Calculated properties

With transition-state theory on RPBE//r2SCAN+rVV10, we obtain for the reaction SiH3(g) + Cl* → SiH3Cl(g) (abstraction by a radical) at a surface Si atom on (2×1) phase of Cl-covered Si(001) (2.36 nm² cell) (remark: r2SCAN+rVV10 missed its lab check on barriers; a barrierless path may exist) a log10 of the rate of crossing the barrier in s⁻¹ (from the gas at 1 Torr, per free site, 400 °C) of 1.6, a log10 of the rate of crossing the barrier in s⁻¹ (from the gas at 1 Torr, per free site, 600 °C) of 2.1, a log10 of the rate of crossing the barrier in s⁻¹ (from the gas at 1 Torr, per free site, 800 °C) of 2.5 and a log10 of the rate of crossing the barrier in s⁻¹ (from the gas at 1 Torr, per free site, 1000 °C) of 2.8.